Calculated properties

Pt substituting for Sn in pyrite-type SnO2 (space group Pa-3) (1 in 16) was studied in DD-r²SCANH, where its calculated width of the largest electronic gap close to EF equals 3.192 eV and its calculated highest occupied to lowest unoccupied eigenvalue gap equals 3.192 eV. Experiment gives undoped SnO2 (phase not stated) a band gap of 3.5 eV (before swift heavy ion irradiation).